Computed values

formula & space group & functional & remark & enthalpy of mixing ΔH$_{mix}$ from the P$\bar{6}$m2 end members CaPdAs and CaPdP [meV atom⁻¹] \\
\hline
Ca2Pd2AsP & Cm & SOGGA & doubtful: it includes the strain energy of another functional's geometry & 1.774 \\